First-principles data

When adsorbed NO on Si-terminated C54-TiSi2(111) is calculated with rev-vdW-DF2 (remark: this method missed its lab check), the adsorption energy E_ads (negative = bound) is -2.67 eV and the reaction energy to form it from the gases NH3, H2O and H2 is 1.55 eV. When the reaction Mo(N(CH3)2)* + O* → Mo(CH3NCH2)* + OH* on Mo(321) is calculated with harmonic transition-state theory on r2SCAN+rVV10//rev-vdW-DF2 (remark: the same calculation in rev-vdW-DF2 missed its lab check on barriers), the log10 k_fwd (s⁻¹ per site, unit coverages) at 200 °C is -0.7, the log10 k_fwd (s⁻¹ per site, unit coverages) at 300 °C is 1.5, the log10 k_fwd (s⁻¹ per site, unit coverages) at 400 °C is 3.1 and the log10 of the reverse rate coefficient in s⁻¹ per surface site at 300 °C, for unit coverages of the reacting species is 1.3. We ran optB88-vdW//rev-vdW-DF2 on CH3C(CH)NCHCHNC(CH2)CH3 on the Al/Ni-terminated (110) surface of NiAl (remark: the same calculation in rev-vdW-DF2 missed its lab check) and found that its reaction energy to form it from the gases CH4, NH3 and H2 is 8.37 eV. When a C atom (in CH3; bonded to 3 H, and to Al of the surface) of reacted ZnMe2 (split into CH3Zn (on O) and CH3 (on Al)) on bare α-Al2O3(0001) (coverage 0.73 per nm²) is calculated with HSE06 ΔSCF on r2SCAN+rVV10 geometries (remark: its lab check passed, but had no case like this; other products may be lower), the C 1s binding energy (referenced to the vacuum level of the adsorbate-free surface, calibrated to one measured line) is 287.48 eV. We ran rev-vdW-DF2 on SiI2 adsorbed on Si-terminated IrSi(011) (axes b < a < c) and found that its smallest bond length between Si of the adsorbate and Ir of the surface is 2.33 Å, its smallest bond length between I of the adsorbate and Si of the surface is 2.75 Å and its d_max(I-Si) within the adsorbate is 2.68 Å. When the etch step (*CH2)2(*O)SiF + HF(g) + H2O(g) → (*CH2)(*O)SiF2 + *CH3 + H2O(g) (HF breaking the Si-C back bond, with H2O as the proton's relay; CH2 in place of two of the site's O neighbours) on α-cristobalite SiO2(101) with 4.9 single silanols per nm² (1.63 nm² cell) is calculated with rev-vdW-DF2//r2SCAN+rVV10 (remark: not checked against measurements), the total binding energy of the two co-adsorbed molecules before reaction (negative if bound) is -1.28 eV, the ΔE_rxn (separated reactants → separated products) is -0.81 eV, the energy change from the separated reactants to the products as adsorbed, desorption not included is -1.32 eV and the ΔE_des of the gaseous product is 0.51 eV. We ran CCSD(T)//PBE0-D3(BJ) on the gas-phase reaction MnCp(CO)2(NMe3) → MnCp(CO)(NMe3) + CO (remark: a ground state's spin is unsure) and found that its bond strength as the dissociation enthalpy at T = 298 K is 179.4 kJ/mol. When the point defect Ni_i in beta-SiC (zero net charge) is calculated with PBEsol (partly with r2SCAN force constants) + T-matrix and Boltzmann transport (remark: the same calculation in r2SCAN missed its lab check; may not be converged in the phonon mesh), the κ_lat(300 K) at a defect concentration of 1×10¹⁷ cm⁻³ is 480 W m⁻¹ K⁻¹, the lattice component of the thermal conductivity at 300 K with 1 × 10¹⁸ defects per cm³ is 459 W m⁻¹ K⁻¹, the κL at 300 K with 1 × 10¹⁹ defects/cm³ is 373 W m⁻¹ K⁻¹, the lattice thermal conductivity at 300 K for a defect concentration of 1 × 10²⁰ cm⁻³ is 215 W m⁻¹ K⁻¹ and the lattice thermal conductivity κL (300 K, 1e21 defects/cm³) is 83.1 W m⁻¹ K⁻¹. When PdAsS (P213) (r2SCAN structure) is calculated with PBEsol + Boltzmann transport with a constant mean free path (remark: the same calculation in r2SCAN missed its lab check; the mean Hall coefficient's sign depends on the scattering that is assumed), the ordinary Hall effect (OHE) coefficient at 295 K (weak field, negative for electrons) is 4.59 ×10⁻¹⁰ m³/C. We ran r2SCAN on a molecule of O2 occupying an interstice in an amorphous oxide of In and Zn in the atomic ratio 1:2 (at a site beside a void where it rests at charge 0 as a triplet O2 molecule, with O bonded to no metal, and O bonded to Zn at 2.34 Å, Zn at 2.44 Å, Fermi level at the conduction band minimum, against O2 gas) (remark: a learned potential made the glass; not checked against measurements, and a related check on crystals missed; without dispersion; one site in one model) and found that its E^f (q = -1) is 0.63 eV. When an In atom (neighbours O at 2.06, 2.10, 2.12, 2.14 and 2.21 Å; nearest metal Ga at 3.08 Å; 5.08 Å from the defect) at an O vacancy (charge +1; the missing O was bonded to 1 In, 1 Ga and 2 Zn; nearest metals Ga at 1.7 Å, In at 2.4 Å, Zn at 2.4 Å, Zn at 2.9 Å and Zn at 3.4 Å) in amorphous phase of InGaZnO4 (270 K/ps quench) is calculated with HSE06 on r2SCAN geometries (remark: a learned potential made the glass; the structure isn't a minimum in HSE06; this form is never the stable one in HSE06), the s-channel spin population in the atom's projector augmented-wave sphere is 0.002 electrons, the p-orbital spin population in the atom's PAW sphere is 0.001 electrons and the d spin density integrated over the atom's PAW sphere is 0.001 electrons. When the gas-phase ion-pair formation e⁻ + POCl3 → PCl3⁺ + O⁻ + e⁻ is calculated with r2SCAN-D4//ωB97X-D3(BJ) (remark: not checked against measurements), the thermodynamic energy threshold E_thr at 0 K is 13.37 eV.